Simulation summary

At the HSE06 on r2SCAN geometries level, an In atom (neighbours O at 2.07, 2.08, 2.12, 2.20 and 2.31 Å; nearest metal Zn at 2.89 Å; 4.87 Å from the defect) at an O vacancy (charge +1; the missing O was bonded to 1 In and 2 Ga; nearest metals Ga at 1.7 Å, In at 2.2 Å, Ga at 2.7 Å, In at 3.4 Å and Ga at 3.4 Å) in amorphous indium gallium zinc oxide with an atomic ratio of In:Ga:Zn = 1:4:1 (remark: a learned potential made the glass; this form is never the stable one in HSE06) shows a net s spin on the atom (in its PAW sphere) of 0.002 electrons, a net p spin on the atom (in its PAW sphere) of 0.000 electrons and a net d spin on the atom (in its PAW sphere) of 0.000 electrons.
According to LAK on r2SCAN geometries, a Zn atom (neighbours O at 1.96, 1.99, 2.03, 2.11 and 2.20 Å; H at 2.16 Å; nearest metal In at 2.94 Å; 2.16 Å from the defect) at interstitial H (charge 0; as H on metal; nearest metals Zn at 2.2 Å, In at 2.5 Å, In at 2.6 Å, In at 2.9 Å and Zn at 3.0 Å) in a-In-Zn-O (cation ratio In:Zn = 1:2) (remark: a learned potential made the glass; the structure isn't a minimum in HSE06; this form is never the stable one in HSE06) has a net s spin on the atom (in its PAW sphere) of -0.006 electrons, a net p spin on the atom (in its PAW sphere) of -0.004 electrons and a net d spin on the atom (in its PAW sphere) of 0.020 electrons.
At the LAK on r2SCAN geometries level, an In atom (neighbours O at 2.04, 2.07, 2.07, 2.19 and 2.39 Å; nearest metal Ga at 2.89 Å; 4.41 Å from the defect) at an O vacancy holding two H (charge +1; as two H on metals; the missing O was bonded to 2 In, 1 Ga and 1 Zn; nearest metals In at 2.1 Å, In at 2.1 Å, Ga at 2.3 Å, Zn at 2.8 Å and Ga at 3.3 Å) in amorphous indium gallium zinc oxide with an atomic ratio of In:Ga:Zn = 3:1:2 (remark: a learned potential made the glass; this form is never the stable one in HSE06) shows a net s spin on the atom (in its PAW sphere) of 0.002 electrons, a net p spin on the atom (in its PAW sphere) of 0.004 electrons and a net d spin on the atom (in its PAW sphere) of 0.001 electrons.
At the HSE06 on r2SCAN geometries level, a Zn atom (neighbours O at 1.91, 1.91, 1.93 and 2.09 Å; nearest metal Zn at 2.87 Å; 2.53 Å from the defect) at interstitial H (charge 0; as H on metal; nearest metals Zn at 1.8 Å, In at 2.4 Å, Zn at 2.5 Å, In at 2.9 Å and Ga at 3.2 Å) in amorphous InGaZnO<sub>4</sub> with a low mass density of 5.53 g cm⁻³ (remark: a learned potential made the glass; this form is never the stable one in HSE06) shows a net s spin on the atom (in its PAW sphere) of -0.002 electrons, a net p spin on the atom (in its PAW sphere) of -0.002 electrons and a net d spin on the atom (in its PAW sphere) of 0.001 electrons.
According to HSE06 on r2SCAN geometries, an In atom (neighbours O at 2.05, 2.12, 2.14 and 2.32 Å; nearest metal Zn at 3.21 Å; 1.99 Å from the defect) with the most spin in its sphere at an O vacancy (charge +1; the missing O was bonded to 3 In and 1 Zn; nearest metals In at 2.0 Å, In at 2.3 Å, Zn at 2.4 Å, In at 2.4 Å and Zn at 3.2 Å) in amorphous indium gallium zinc oxide with an atomic ratio of In:Ga:Zn = 4:1:1 (remark: a learned potential made the glass; it may ionize in a larger cell; this form is never the stable one in HSE06) has a net s spin on the atom (in its PAW sphere) of 0.103 electrons, a net p spin on the atom (in its PAW sphere) of 0.069 electrons and a net d spin on the atom (in its PAW sphere) of 0.009 electrons.
According to r2SCAN, an O atom (neighbours Zn at 1.93 Å (which has 4 O), In at 2.08 Å (5 O), In at 2.30 Å (6 O); 2.66 Å from the defect) at an O vacancy (charge +1; the missing O was bonded to 3 In; nearest metals In at 2.0 Å, In at 2.0 Å, In at 2.3 Å, Zn at 3.4 Å and Zn at 3.5 Å) in a-In-Zn-O (cation ratio In:Zn = 5:1) (remark: a learned potential made the glass; it may ionize in a larger cell; this form is never the stable one in HSE06) has a net s spin on the atom (in its PAW sphere) of 0.006 electrons and a net p spin on the atom (in its PAW sphere) of 0.052 electrons.
At the HSE06 on r2SCAN geometries level, a Ga atom (neighbours O at 1.83, 1.89, 1.93, 2.02 and 2.07 Å; nearest metal Ga at 2.90 Å; 5.22 Å from the defect) at an O vacancy (charge +1; the missing O was bonded to 3 Ga; nearest metals Ga at 1.9 Å, Ga at 2.3 Å, Ga at 2.5 Å, Ga at 2.7 Å and Ga at 2.9 Å) in amorphous Ga2O3 (remark: a learned potential made the glass; the structure isn't a minimum in HSE06; this form is never the stable one in HSE06) shows a net s spin on the atom (in its PAW sphere) of 0.002 electrons, a net p spin on the atom (in its PAW sphere) of 0.001 electrons and a net d spin on the atom (in its PAW sphere) of 0.001 electrons.
At the HSE06 on r2SCAN geometries level, a Zn atom (neighbours O at 1.90, 1.95, 2.03 and 2.14 Å; H at 2.02 Å; nearest metal Zn at 2.83 Å; 2.02 Å from the defect) at interstitial H (charge 0; as H on metal; nearest metals Zn at 1.7 Å, Zn at 2.0 Å, Zn at 2.0 Å, Zn at 2.7 Å and Zn at 3.1 Å) in amorphous In-Zn oxide (In:Zn = 1:3) (remark: a learned potential made the glass; the structure isn't a minimum in HSE06; this form is never the stable one in HSE06) shows a net s spin on the atom (in its PAW sphere) of -0.005 electrons, a net p spin on the atom (in its PAW sphere) of -0.005 electrons and a net d spin on the atom (in its PAW sphere) of 0.015 electrons.
At the HSE06 on r2SCAN geometries level, a Zn atom (neighbours O at 1.86, 1.90, 1.92 and 2.28 Å; nearest metal Zn at 2.89 Å; 2.9 Å from the defect) at interstitial H (charge 0; as H on metal; nearest metals Zn at 1.8 Å, Ga at 2.8 Å, Zn at 2.9 Å, Zn at 3.0 Å and Zn at 3.2 Å) in amorphous indium gallium zinc oxide with an atomic ratio of In:Ga:Zn = 1:3:6 (remark: a learned potential made the glass; the structure isn't a minimum in HSE06; this form is never the stable one in HSE06) shows a net s spin on the atom (in its PAW sphere) of -0.001 electrons, a net p spin on the atom (in its PAW sphere) of -0.001 electrons and a net d spin on the atom (in its PAW sphere) of 0.000 electrons.
At the HSE06 on r2SCAN geometries level, a Zn atom (neighbours O at 1.88, 1.91, 2.09 and 2.18 Å; nearest metal Ga at 2.90 Å; 5.64 Å from the defect) at an O vacancy holding one H (charge 0; as H on metal; the missing O was bonded to 1 In and 2 Ga; nearest metals In at 2.0 Å, Zn at 2.2 Å, In at 3.1 Å, Ga at 3.2 Å and Ga at 3.2 Å) in amorphous In-Ga-Zn oxide (In:Ga:Zn = 2:3:1) (remark: a learned potential made the glass; this form is never the stable one in HSE06) shows a net s spin on the atom (in its PAW sphere) of 0.008 electrons, a net p spin on the atom (in its PAW sphere) of 0.021 electrons and a net d spin on the atom (in its PAW sphere) of 0.025 electrons.
According to HSE06 on r2SCAN geometries, a Ga atom (neighbours O at 1.86, 1.87, 1.90, 1.94 and 2.22 Å; nearest metal Ga at 3.15 Å; 4.26 Å from the defect) at an O vacancy holding one H (charge 0; as H on metal; the missing O was bonded to 3 In; nearest metals In at 1.9 Å, In at 2.1 Å, Ga at 3.2 Å, In at 3.3 Å and In at 3.5 Å) in a-In-Ga-O (cation ratio In:Ga = 1:1) (remark: a learned potential made the glass; it may ionize in a larger cell; this form is never the stable one in HSE06) has a net s spin on the atom (in its PAW sphere) of 0.005 electrons, a net p spin on the atom (in its PAW sphere) of 0.006 electrons and a net d spin on the atom (in its PAW sphere) of 0.002 electrons.
At the HSE06 on r2SCAN geometries level, a Ga atom (neighbours O at 1.83, 1.85, 1.85 and 1.89 Å; nearest metal Ga at 3.13 Å; 4.19 Å from the defect) at an O vacancy (charge +1; the missing O was bonded to 3 Ga; nearest metals Ga at 1.8 Å, Ga at 1.8 Å, Ga at 2.6 Å, Ga at 3.5 Å and Ga at 3.5 Å) in a-Ga-Zn-O (cation ratio Ga:Zn = 2:1) (remark: a learned potential made the glass; this form is never the stable one in HSE06) shows a net s spin on the atom (in its PAW sphere) of 0.002 electrons, a net p spin on the atom (in its PAW sphere) of 0.001 electrons and a net d spin on the atom (in its PAW sphere) of 0.001 electrons.
At the LAK on r2SCAN geometries level, an O atom (neighbours Ga at 1.94 Å (which has 5 O), Ga at 1.97 Å (4 O), Zn at 2.09 Å (3 O), In at 2.20 Å (5 O); 2.48 Å from the defect) at an O vacancy (charge +1; the missing O was bonded to 1 Ga and 3 Zn; nearest metals Zn at 1.8 Å, Zn at 1.8 Å, Zn at 2.1 Å, Ga at 2.7 Å and In at 3.5 Å) in amorphous indium gallium zinc oxide with an atomic ratio of In:Ga:Zn = 1:2:1 (remark: a learned potential made the glass; it may ionize in a larger cell; this form is never the stable one in HSE06) shows a net s spin on the atom (in its PAW sphere) of 0.004 electrons and a net p spin on the atom (in its PAW sphere) of 0.028 electrons.
At the LAK on r2SCAN geometries level, an O atom (neighbours In at 2.08 Å (which has 5 O), In at 2.16 Å (5 O), In at 2.17 Å (7 O), In at 2.38 Å (7 O); 2.75 Å from the defect) at an O vacancy (charge +1; the missing O was bonded to 4 In; nearest metals In at 1.9 Å, In at 2.1 Å, In at 2.3 Å, In at 2.5 Å and Ga at 3.4 Å) in a-In-Ga-O (cation ratio In:Ga = 2:1) (remark: a learned potential made the glass; it may ionize in a larger cell; this form is never the stable one in HSE06) shows a net s spin on the atom (in its PAW sphere) of 0.004 electrons and a net p spin on the atom (in its PAW sphere) of 0.036 electrons.
At the LAK on r2SCAN geometries level, an In atom (neighbours O at 2.12, 2.15, 2.17, 2.22, 2.39 and 2.54 Å; nearest metal Zn at 2.87 Å; 4.62 Å from the defect) at an O vacancy (charge +1; the missing O was bonded to 1 In and 2 Zn; nearest metals Zn at 2.0 Å, Zn at 2.3 Å, In at 2.3 Å, Ga at 3.3 Å and Ga at 3.5 Å) in amorphous indium gallium zinc oxide with an atomic ratio of In:Ga:Zn = 1:1:2 (remark: a learned potential made the glass; it may ionize in a larger cell; this form is never the stable one in HSE06) shows a net s spin on the atom (in its PAW sphere) of 0.006 electrons, a net p spin on the atom (in its PAW sphere) of 0.001 electrons and a net d spin on the atom (in its PAW sphere) of 0.000 electrons.
At the HSE06 on r2SCAN geometries level, an H atom (neighbours Ga at 1.56 Å (which has 3 O), Zn at 1.92 Å (3 O); nearest O at 2.51 and 2.71 Å) at an O vacancy holding two H (charge +1; as two H on metals; the missing O was bonded to 1 In, 1 Ga and 2 Zn; nearest metals Ga at 1.7 Å, Zn at 1.9 Å, Zn at 2.3 Å, In at 2.8 Å and Zn at 3.5 Å) in amorphous indium gallium zinc oxide with an atomic ratio of In:Ga:Zn = 1:3:2 (remark: a learned potential made the glass; this form is never the stable one in HSE06) shows a net s spin on the atom (in its PAW sphere) of 0.013 electrons.
At the r2SCAN level, a Zn atom (neighbours O at 1.94, 1.96, 2.00 and 2.09 Å; nearest metal Ga at 2.86 Å; 4.67 Å from the defect) at an O vacancy holding one H (charge 0; as H on metal; the missing O was bonded to 1 Ga and 3 Zn; nearest metals Ga at 1.7 Å, Zn at 2.1 Å, Zn at 2.1 Å, Zn at 2.5 Å and Ga at 3.2 Å) in a-Ga-Zn-O (cation ratio Ga:Zn = 1:5) (remark: a learned potential made the glass; this form is never the stable one in HSE06) shows a net s spin on the atom (in its PAW sphere) of 0.001 electrons, a net p spin on the atom (in its PAW sphere) of 0.001 electrons and a net d spin on the atom (in its PAW sphere) of 0.002 electrons.
At the r2SCAN level, a Ga atom (neighbours O at 1.86, 1.88, 1.89 and 1.90 Å; nearest metal Ga at 2.95 Å; 4.06 Å from the defect) at an O vacancy (charge +1; the missing O was bonded to 3 Ga; nearest metals Ga at 1.9 Å, Ga at 2.1 Å, Ga at 2.2 Å, Zn at 2.9 Å and Ga at 3.0 Å) in a-Ga-Zn-O (cation ratio Ga:Zn = 5:1) (remark: a learned potential made the glass; it may ionize in a larger cell; this form is never the stable one in HSE06) shows a net s spin on the atom (in its PAW sphere) of 0.007 electrons, a net p spin on the atom (in its PAW sphere) of 0.004 electrons and a net d spin on the atom (in its PAW sphere) of 0.001 electrons.
According to LAK on r2SCAN geometries, an O atom (neighbours Ga at 1.89 Å (which has 4 O), Ga at 1.95 Å (3 O), In at 2.16 Å (5 O), In at 2.28 Å (7 O); 3.01 Å from the defect) at an O vacancy holding one H (charge 0; as H on metal; the missing O was bonded to 2 Ga; nearest metals Ga at 1.6 Å, Ga at 1.9 Å, Ga at 2.6 Å, In at 3.2 Å and Ga at 3.5 Å) in a-In-Ga-O (cation ratio In:Ga = 1:2) (remark: a learned potential made the glass; it may ionize in a larger cell; this form is never the stable one in HSE06) has a net s spin on the atom (in its PAW sphere) of 0.007 electrons and a net p spin on the atom (in its PAW sphere) of 0.033 electrons.
At the HSE06 on r2SCAN geometries level, a Zn atom (neighbours O at 1.96, 1.97, 1.99 and 2.01 Å; nearest metal Zn at 2.86 Å; 5.09 Å from the defect) at an O vacancy (charge +1; the missing O was bonded to 1 Ga and 3 Zn; nearest metals Ga at 1.9 Å, Zn at 2.5 Å, Zn at 2.6 Å, Zn at 2.7 Å and Ga at 3.6 Å) in amorphous Ga-Zn oxide (Ga:Zn = 1:1) (remark: a learned potential made the glass; this form is never the stable one in HSE06) shows a net s spin on the atom (in its PAW sphere) of 0.002 electrons, a net p spin on the atom (in its PAW sphere) of 0.002 electrons and a net d spin on the atom (in its PAW sphere) of 0.001 electrons.
At the r2SCAN level, an In atom (neighbours O at 2.12, 2.19, 2.19, 2.23, 2.24 and 2.47 Å; nearest metal Zn at 3.09 Å; 4.97 Å from the defect) at an O vacancy (charge +1; the missing O was bonded to 3 In and 1 Zn; nearest metals Zn at 2.0 Å, In at 2.1 Å, In at 2.6 Å, In at 3.1 Å and Zn at 3.6 Å) in amorphous indium gallium zinc oxide with an atomic ratio of In:Ga:Zn = 4:2:3 (remark: a learned potential made the glass; it may ionize in a larger cell; this form is never the stable one in HSE06) shows a net s spin on the atom (in its PAW sphere) of 0.008 electrons, a net p spin on the atom (in its PAW sphere) of 0.004 electrons and a net d spin on the atom (in its PAW sphere) of 0.001 electrons.
According to LAK on r2SCAN geometries, a Ga atom (neighbours O at 1.86, 1.86, 1.87 and 1.89 Å; nearest metal Zn at 3.01 Å; 2.33 Å from the defect) at an O vacancy (charge +1; the missing O was bonded to 2 Ga and 1 Zn; nearest metals Zn at 1.8 Å, Ga at 1.9 Å, Ga at 2.3 Å, Zn at 2.8 Å and Ga at 3.4 Å) in a-Ga-Zn-O (cation ratio Ga:Zn = 1:2) (remark: a learned potential made the glass; it may ionize in a larger cell; this form is never the stable one in HSE06) has a net s spin on the atom (in its PAW sphere) of 0.003 electrons, a net p spin on the atom (in its PAW sphere) of -0.001 electrons and a net d spin on the atom (in its PAW sphere) of 0.001 electrons.
According to r2SCAN, a Ga atom (neighbours O at 1.82, 1.84 and 1.86 Å; nearest metal Ga at 3.00 Å; 1.66 Å from the defect) with the most spin in its sphere at an O vacancy (charge +1; the missing O was bonded to 1 In and 2 Ga; nearest metals Ga at 1.7 Å, In at 1.9 Å, Ga at 2.3 Å, Ga at 3.2 Å and Ga at 3.4 Å) in amorphous In-Ga oxide (In:Ga = 1:5) (remark: a learned potential made the glass; this form is never the stable one in HSE06) has a net s spin on the atom (in its PAW sphere) of 0.075 electrons, a net p spin on the atom (in its PAW sphere) of 0.094 electrons and a net d spin on the atom (in its PAW sphere) of 0.015 electrons.